DFT results

compound, symmetry, method, cell volume per atom [A^3/atom]
MgMn2O8P2, P-1, r²SCAN+U, 12